Simulation summary

crystal & space group & system & method & Seebeck coefficient α (no doping, 900 K, 1/τ ∝ DOS) [uV/K] \\
\hline
PbSb2Te4 & R-3m & temperature: 900 & scattering in proportion to the density of states in r2SCAN with spin-orbit coupling & -51 \\
Zn$_{2}$PbSiAs$_{4}$ & I$\bar{4}$, No. 82 & temperature: 900, bands: hse06 & Boltzmann transport with scattering in proportion to the density of states (r2SCAN's bands fitted to HSE06's, with spin-orbit coupling) & -208 \\